beta-NaFeO2-type LiGaS2 by perturbation theory (r2SCAN) -> AMSET input high-frequency relative permittivity 4.5
Hf2CN (R-3m) by r2SCAN -> minimum over directions of the r2SCAN phonon-limited resistivity ρ at 300 K 10.61 μΩ·cm
Cu2B2Se3S (C2) by HSE06 -> computed electronic band gap 2.4 eV
orthorhombic perovskite LaTmO3 by HSE06 -> volume 15 Å^3/atom
H1 Si3 Y5 (No. 193), (10-11)-oriented surface by r2SCAN -> vacuum work function 3.1 eV
Ge1 O5 P1 V1 (No. 14) by r2SCAN+U -> magnetic moment per atom 0.0 μB per atom
Au1 O2 Sc1 (No. 166), (01-12)-oriented surface by r2SCAN -> surface energy 0.8 J m⁻²
Heusler ScNi2Al by r2SCAN -> formation energy per atom -0.6 eV per atom
Al2 Ga3 Nd3 O14 Sn1 (No. 150) by r2SCAN (remark: 4f moments left out) -> magnetic moment per atom 0.0 μB per atom
Ag1 Bi1 Pd2 (No. 225) by r2SCAN (remark: with spin-orbit coupling) -> E_compound − E_competing phases 35 meV per atom
Ge3 Li1 Sr2 (No. 69) by r2SCAN+rVV10, from the Fermi surface -> ⟨ħω_p⟩ 1.33 eV
Mo1 N4 Zn3 (No. 31) by r2SCAN -> clamped-ion permittivity ε_∞ computed with the r2SCAN functional 7.06